Calculations on the aqueous cleavage of the Si-O bond of Si(OH)-O at a corner of the prism Si6O9, on the edge between its two triangles, whose other corners bear H (a cluster model of SiO2) by acid hydrolysis with H3O⁺ (3 further explicit waters, etchant at 1 mol/L, associative path) with ωB97M-V/SMD//B3LYP-D4 (remark: this method missed its lab check; in ωB97M-V/SMD it lies below a neighboring minimum, so is no barrier from that side; probably too high, as the hydronium must stay beside the bond) yield a Gibbs free energy change from the isolated reactants to the third transition state (coupled Si-O cleavage and H transfer) at 25 °C of 97.6 kJ/mol. With PBE0-D3(BJ)/SMD//B3LYP-D4, we obtain for the aqueous cleavage of the Ge-H bond of GeH(GeH3)2-H (a cluster model of germanium) by water (helped by ethylenediamine) (3 further explicit waters, etchant at 1 mol/L, associative path) (remark: this method missed its lab check; in ωB97M-V/SMD it lies below a neighboring minimum, so is no barrier from that side) a ΔG(TS3, H transfer) vs. separated reactants at 25 °C of 123.2 kJ/mol. With DLPNO-CCSD(T)/CBS//B3LYP-D4 plus ωB97M-V/SMD solvation, we obtain for the aqueous cleavage of the Si-H bond of Si(OH)3-H by F⁻ (3 further explicit waters, etchant at 1 mol/L, associative path) (remark: this method missed its lab check; in ωB97M-V/SMD it lies below a neighboring minimum, so is no barrier from that side) a ΔG(TS3, H transfer) vs. separated reactants at 25 °C of 54.8 kJ/mol. With PBE0-D3(BJ)/SMD//B3LYP-D4, we obtain for the aqueous cleavage of the Si-H bond of SiH2(SiH3)-H (a cluster model of silicon) by OH⁻ (3 further explicit waters, etchant at 1 mol/L, associative path) (remark: this method missed its lab check; in ωB97M-V/SMD it lies below a neighboring minimum, so is no barrier from that side) a ΔG(TS3, H transfer) vs. separated reactants at 25 °C of 48.1 kJ/mol.